Computed values

* normal spinel Mg2SnO4 (space group Fd-3m): PET-OMat-S (machine-learned potential) bulk modulus 143 GPa